Simulation summary

[rev-vdW-DF2] monoclinic NbO4Y (remark: doubtful): electron effective mass m* = 1.37 m₀